First-principles data

| Compound | System | Functional | Remark | Result |
|---|---|---|---|---|
| Ir(CH₂CHCH₂)(CO)₃ on the (111) surface of iridium precovered with 5.6 NH species per nm² | lateral cell area: 1.61 nm² | rev-vdW-DF2 | a bond is so stretched that an adsorbate may be little more than its pieces; a ligand is bound by another atom than usual; the layer rearranges into a higher form than its reference, and a lower one may exist; an adsorbed state may be short-lived; the layer has a lower arrangement that the search missed; the search may have missed a lower arrangement of the layer | shortest bond from adsorbate Ir to surface Ir 2.70 Å; shortest bond from adsorbate C to surface Ir 1.95 Å; longest Ir-C bond length within the adsorbate 2.24 Å; longest C-C bond length within the adsorbate 1.43 Å; longest C-O bond length within the adsorbate 1.24 Å |
| gas-phase dissociative electron attachment e⁻ + BMe2(dmp) → BMe2 + dmp⁻ | dmp: 3-dimethylaminopropyl | ωB97M-V//ωB97X-D3(BJ) | not checked against measurements | thermochemical threshold energy at 0 K 4.94 eV |